Computed values

r²SCAN gives RuV<sub>2</sub>B<sub>2</sub> in Cmmm a theoretical density of 7.52 g/cc, an energy above the convex hull of competing phases of 12 meV per atom, a cohesive energy E<sub>c</sub> of 6.33 eV per atom and an electronic density of states at the Fermi level N(E<sub>F</sub>) of 0.61 per eV per atom. an independent-particle absorption spectrum (r2SCAN, shifted to HSE06's gap) gives Sc<sub>4</sub>S<sub>6</sub>O<sub>23</sub> in P1 (gap: HSE06, wavelength: 589, thickness: 500) a calculated absorption onset relative to the band gap of 0.01 eV, an index of refraction at 589 nm of 1.63 and a birefringence at a wavelength of 589 nm of 0.043. r²SCAN gives CeNCl in P4/nmm a net spin moment of 0.00 μB per atom. r2SCAN+D4 predicts that GaGeTe<sub>2</sub> in P3m1 has a net spin moment of 0.00 μB per atom.